Calculated properties

AlIn3B2N6 (Amm2) by vdW-DF (remark: doubtful: it includes the strain energy of another functional's geometry) => formation energy -0.08 eV per atom